Simulation summary

* Na2AcSbTe4 in P2/m, P_Te (next to 2 Ac, 3 Na and 1 Sb), sublattice concentration 1/16: r2SCAN lattice constant a 7.933 Å, lattice constant c 8.014 Å, mean distance from the doped site to its 6 nearest neighbours 3.048 Å
* W3Mo3Ni2 in P4mm, Ni_Mo^0 (next to 6 Mo, 4 Ni and 2 W), 32 atoms per supercell, pure elements as reference: HSE06 (remark: doubtful: it includes the strain energy of another functional's geometry) formation energy -0.1 eV
* Li2MgCdBi2 in P-4m2, Ag_Mg, sublattice concentration 1/4: PBEsol (remark: doubtful) net spin moment of the cell 0.001 μB, largest spin moment on one atom 0.000 μB
* AgSnAsTe3 in P21/m: r2SCAN formation energy -0.1 eV/atom
* La3W2N6 in I4/mmm, (101) face, 3.9 Å thin film: r²SCAN+SOC density of states within about 0.2 eV of the Fermi level 0.360 states/eV per atom
* Ti2NbGe6 in C222, (001) surface, 13.5 Å film: r²SCAN+D3(BJ) surface energy 2.0 J/m2
* In2AlP2As in P3m1, V_In^0 (site 1 of 4), 48 atoms per supercell, pure elements as reference: rMS-RPBEl (remark: doubtful: it includes the strain energy of another functional's geometry) formation energy 2.9 eV
* Ta5Mo3 in C2/m, (010) face, 4.8 Å thin film: PBEsol work function 3.7 eV
* In5AlP5Sb in P3m1, Ge_P (site 2 of 5), sublattice concentration 1/15: MACE-MPA-0+D3(BJ) (machine-learned potential) substitution energy 0.9 eV
* CdHg3Zn6S10 in Pm: PBEsol calculated band gap 0.6 eV
* GdAgSi in P-62m: PBEsol elastic constant C13 71.76 GPa, elastic constant C33 162.8 GPa, elastic constant C44 73.37 GPa, largest spin moment on one atom 6.995 μB, Poisson's ratio (Hill average) 0.258, longitudinal speed of sound in a polycrystal 4.543 km/s
* CoPdSb2 in P-3m1: r²SCAN+rVV10 density of states within about 0.2 eV of the Fermi level 0.557 states/eV per atom, mean Fermi velocity 5.447 10⁵ m/s